| Crystal | Symmetry | Case | Functional | Result |
|---|---|---|---|---|
| K2MgCrF6 | P4/mmm | transition: Néel | r2SCAN+U fit to orders | Curie–Weiss temperature ΘCW from exchange parameters fitted to magnetic orderings -31 K |
| Ag4NiPd3F12 | R3, No. 146 | - | r2SCAN+U | V/N 13.7 Å3/atom |